First-principles data

PbS (lead sulfide) in Cmcm, orthorhombic, start: r²SCAN / G₀W₀@r2SCAN / lowest direct r2SCAN+G0W0 bandgap 1.83 eV / lowest direct bandgap relative to the fundamental bandgap (one-shot GW from r2SCAN) 0.06 eV; vs lab value: PbS (rocksalt, Fm-3m): smallest direct gap = 0.41 eV (300 K, direct)
LaAl(BO3)2 in R-3, rhombohedral, gap: HSE06, wavelength: 589, thickness: 500 / an independent-particle absorption spectrum (r2SCAN, shifted to HSE06's gap) / calculated blueshift of the optical absorption onset from the electronic band gap 0.08 eV / difference in optical absorption threshold between polarizations 0.20 eV / α at λ = 589 nm 0.00 per μm / maximum theoretical power conversion efficiency (PCE) of a solar absorber layer 500 nm thick 0.0 % / Abbe number Vd 70.5
ScVSi in Pnma, orthorhombic / GGA-PBE / theoretical density 4.15 g/cm^3 / energy above the lowest-energy combination of other phases 65 meV atom⁻¹ / cohesive energy of the solid 5.27 eV per atom / electronic DOS g(EF) 1.09 per eV per atom
RbSc(SO4)2 in P-3, trigonal / GGA-PBE / theoretical density 2.73 g/cm^3 / cohesive energy of the solid 5.03 eV per atom
RbEuGdF6 in P-6, hexagonal / GGA-PBE / ΔHf -3.7 eV per atom
TlBa2CoO5 in P4/mmm, tetragonal / r²SCAN / V/N 15 Å³/atom
NaCrS2 (sodium chromium disulfide) in R3m, rhombohedral / GGA-PBE / ΔHf -0.9 eV per atom
Cs2TaS3 in C2/m / r2SCAN+rVV10 / ΔHf -1.4 eV per atom
TlMnF4 in C2/c, monoclinic / r2SCAN+rVV10 (remark: the magnetic order is undecided) / magnetic moment 0.7 μB/atom
TcCo3P2 in Pmn21 / r2SCAN+rVV10 / magnetic moment 0.6 μB/atom
MnTe (manganese telluride) in P4/nmm, tetragonal / HSE / calculated Eg^dir 3.02 eV / theoretical density 4.51 g/cm^3; vs lab value: MnTe (NiAs type, P63/mmc): smallest direct gap = 1.3 eV (approximate); MnTe (hexagonal, P63/mmc): density = 6 g/cm³ (298 K)
Na3Ba2NbN4 in C2/c, monoclinic / r2SCANh / calculated Eg^dir 3.22 eV / theoretical density 4.64 g/cm^3 / energy above the lowest-energy combination of other phases 47 meV atom⁻¹
PtPb2 in Fm-3m, cubic / r²SCAN / theoretical density 13.13 g/cm^3 / energy above the lowest-energy combination of other phases 8 meV atom⁻¹ / cohesive energy of the solid 4.00 eV per atom / electronic DOS g(EF) 0.45 per eV per atom
Ra2HgWO6 in I4/m, tetragonal / r2SCANh / V/N 15 Å³/atom
CsNi(SeH)Se in P21/m / DD-r2SCANH with spin-orbit coupling / Eg^dir − Eg (DD-r2SCANH) 0.00 eV
SrMn2O4 in P2_1/m, monoclinic / r²SCAN / V/N 13 Å³/atom
Mn4Co2GaSi in C2, monoclinic / r²SCAN / theoretical density 7.07 g/cm^3 / cohesive energy of the solid 3.92 eV per atom / electronic DOS g(EF) 0.41 per eV per atom
Cu4Mg5S7 in P-3m1, trigonal / r²SCAN / theoretical density 3.84 g/cm^3 / energy above the lowest-energy combination of other phases 40 meV atom⁻¹ / cohesive energy of the solid 3.89 eV per atom
HfNbSnB in P-3m1, trigonal / GGA-PBE / V/N 18 Å³/atom
Na2CrO4 (sodium chromate) in Cmcm, orthorhombic / r²SCAN / theoretical density 2.84 g/cm^3 / energy above the lowest-energy combination of other phases -139 meV atom⁻¹ / cohesive energy of the solid 4.49 eV per atom; vs lab value: density = 2.723 g/cm³ (given as specific gravity), cohesive energy = 2950.1 kJ/mol (enthalpy of atomisation at 298 K)
SrV2O6 (strontium metavanadate) in C2/m, monoclinic / r2SCAN+rVV10 / theoretical density 3.53 g/cm^3 / energy above the lowest-energy combination of other phases 55 meV atom⁻¹ / cohesive energy of the solid 6.02 eV per atom
LiTa2O4(AsO4) in P1, triclinic / r²SCAN / V/N 13 Å³/atom
Lu7Ru2Te2 in Imm2, orthorhombic, spin-unpolarized / r²SCAN / calculated band gap 0.0 eV
PbF4 in I41/amd / r2SCAN+rVV10 / shear modulus G 31 GPa / Young's modulus of elasticity 82 GPa